{"compound": "Sr2Pt3CuSb4", "space_group": "P-4m2, no. 115", "method": "r²SCAN", "minimum Pt–Sb interatomic distance [Å]": 2.65, "minimum Cu–Sb interatomic distance [Å]": 2.70, "minimum Sr–Pt interatomic distance [Å]": 3.47}
{"compound": "NaCd4As3", "space_group": "R-3m, no. 166", "method": "r²SCAN", "minimum Cd–As interatomic distance [Å]": 2.65, "minimum Na–As interatomic distance [Å]": 3.17}
{"compound": "Cs2ZnF4", "space_group": "I4/mmm, no. 139", "method": "r²SCAN", "minimum Zn–F interatomic distance [Å]": 1.97, "minimum Cs–F interatomic distance [Å]": 3.02}
{"compound": "BaAg2SnAs", "space_group": "I4mm, no. 107", "method": "r2SCAN+rVV10", "minimum Sn–As interatomic distance [Å]": 2.68, "minimum Ag–Sn interatomic distance [Å]": 2.76, "minimum Ba–As interatomic distance [Å]": 3.51}
{"compound": "Ca3La5", "space_group": "P4/mmm, no. 123", "method": "r²SCAN", "d_NN(La–La) [Å]": 3.72, "d_NN(Ca–Ca) [Å]": 3.80}
{"compound": "Zr6AuBi", "space_group": "Pm-3", "method": "r²SCAN", "d_NN(Zr–Zr) [Å]": 2.71, "minimum Zr–Au interatomic distance [Å]": 3.11, "minimum Zr–Bi interatomic distance [Å]": 3.15}
{"compound": "PbBOF3", "space_group": "P21/c, no. 14", "method": "r2SCAN+rVV10", "minimum B–O interatomic distance [Å]": 1.43, "minimum B–F interatomic distance [Å]": 1.44, "minimum Pb–F interatomic distance [Å]": 2.39}
{"compound": "K4Pa3TaN8", "space_group": "R-3m, no. 166", "method": "r²SCAN", "minimum Ta–N interatomic distance [Å]": 2.17, "minimum Pa–N interatomic distance [Å]": 2.27, "minimum K–N interatomic distance [Å]": 2.91}
{"compound": "VSe2", "space_group": "P63/mmc", "method": "r2SCAN+rVV10", "minimum V–Se interatomic distance [Å]": 2.49}
{"compound": "C6H13NO4", "space_group": "P2/c", "method": "r2SCAN+rVV10", "minimum C–H interatomic distance [Å]": 1.09, "minimum H–O interatomic distance [Å]": 1.21, "minimum C–O interatomic distance [Å]": 1.23, "minimum C–N interatomic distance [Å]": 1.49}
{"compound": "ordered Sr0.875Ca0.125TiO3", "space_group": "Pm-3m, no. 221", "method": "r²SCAN", "minimum Ti–O interatomic distance [Å]": 1.94, "minimum Ca–O interatomic distance [Å]": 2.74, "minimum Sr–O interatomic distance [Å]": 2.75}
{"compound": "Ba7Mg", "space_group": "Fm-3m", "method": "r²SCAN", "d_NN(Ba–Ba) [Å]": 4.38, "minimum Ba–Mg interatomic distance [Å]": 4.38}
{"compound": "FeCoSi2", "space_group": "P21, no. 4", "method": "r²SCAN", "minimum Fe–Si interatomic distance [Å]": 2.26, "minimum Co–Si interatomic distance [Å]": 2.28}
{"compound": "Pd9CuSb2", "space_group": "P4/mmm, no. 123", "method": "r²SCAN", "minimum Pd–Cu interatomic distance [Å]": 2.73, "d_NN(Pd–Pd) [Å]": 2.73, "minimum Pd–Sb interatomic distance [Å]": 2.75}
{"compound": "BaAu3Ga2", "space_group": "Cmcm, no. 63", "method": "r²SCAN", "minimum Au–Ga interatomic distance [Å]": 2.56, "minimum Ba–Au interatomic distance [Å]": 3.46}
{"compound": "CaMn2O6", "space_group": "C2/m", "method": "r2SCAN+U", "minimum Mn–O interatomic distance [Å]": 1.85, "minimum Ca–O interatomic distance [Å]": 2.33}